{"formula": "Y-Sc-Au-Cd compound YScAu2Cd2", "sg": "P4mm", "case": "4 + 4 superlattice", "xc": "DFT-r2SCAN", "average volume per atom [A^3/atom]": 21.0}
{"formula": "SiGeSe2S2", "sg": "P1", "case": "1 + 1 superlattice", "xc": "rVV10", "average volume per atom [A^3/atom]": 25.9}
{"formula": "rubidium potassium copper carbide (RbKCu2C4)", "sg": "P-4m2", "case": "1 + 1 superlattice", "xc": "DFT (LDA)", "remark": "doubtful: it relaxed to a cell whose proportions differ from the given one's by over 8%", "average volume per atom [A^3/atom]": 21.2}
{"formula": "K4Sn2Ge2As2SbP", "sg": "Cm", "case": "1 + 1 superlattice", "xc": "DFT-r2SCAN", "average volume per atom [A^3/atom]": 30.3}